Simulation summary

glassy silicon aluminum oxynitride (Al/(Si+Al) = 0.22, N/(N+O) = 0.76) / r2SCAN+rVV10 (remark: a learned potential made the glass; this method failed its lab check; its conductivities tend to be low) / κAF at 100 K 0.503 W/m-K / κAF at 150 K 0.816 W/m-K / κAF at 200 K 1.06 W/m-K / κAF at 250 K 1.24 W/m-K / κAF at 400 K 1.56 W/m-K / κAF at 500 K 1.66 W/m-K
glassy Sn0.59Mg0.21Si0.2O1.79 / r2SCAN+rVV10 (remark: a learned potential made the glass) / specific heat capacity in the harmonic approximation at 500 K 0.551 J/g·K / specific heat capacity in the harmonic approximation at 600 K 0.573 J/g·K